Computed values

compound, symmetry, case, method, remark, formation energy [eV]
GaAlP2 (gallium aluminum phosphide), P-4m2, "Ga_P^{0}, 32-atom supercell, referenced to the pure elements", MACE-MPA-0 (machine-learned potential), -, 1.98
Co2ZrSi2, I4/mmm, "neutral Co-on-Si antisite, 25-atom cell, from the pure elements", DFT-PBEsol, -, 2.21
BiCdClO2, -, "V_Cd^{0} in a sheet, 20-atom supercell, referenced to the pure elements", SCAN, doubtful: it includes the strain energy of another functional's geometry, 4.61
MoN, P63/mmc, "neutral N vacancy, 32-atom cell, N-rich", DFT-PBEsol, -, 1.69
As5In6P, P1, "P_As^{0} (site 1 of 5), 24-atom supercell, referenced to the pure elements", DFT-r2SCAN, -, 0.08
Hf3Ge2, P4/mbm, "neutral B interstitial, 30-atom cell, Hf-rich", PET-OMat-S (machine-learned potential), -, -0.06
SnGe7 (tin germanide), I-42m, "Sn_Ge^{0} (site 2 of 3), supercell size: 32 atoms, chemical potential limit: Sn-rich", PET-OMAD-S (machine-learned potential), -, 0.22
LuIn2GaO6 (lutetium indium gallium oxide), R3, "In_Ga^{0}, 40-atom supercell, referenced to the pure elements", PBE+D4, doubtful: it includes the strain energy of another functional's geometry, 0.49
S3Sb4Te3, -, "V_Te^{0} (site 2 of 3) in a sheet, 20-atom supercell, referenced to the pure elements", PET-OMat-S (machine-learned potential), -, 1.31
S3Si2Te, C2, "S_Te^{0}, 36-atom supercell, referenced to the pure elements", PET-OMAD-S+D3(BJ) (machine-learned potential), doubtful: it relaxed to a cell whose proportions differ from the given one's by over 8%, -1.26
TiNb2Mo2N5 (titanium niobium molybdenum nitride), P3m1, "V_Nb^{0} (site 1 of 2), 40-atom supercell, referenced to the pure elements", PET-MAD-S 1.6 (machine-learned potential), -, 2.46
InGaNAs, R3m, "neutral N vacancy, 28-atom cell, from the pure elements", PET-MAD-S 1.6 (machine-learned potential), -, 1.44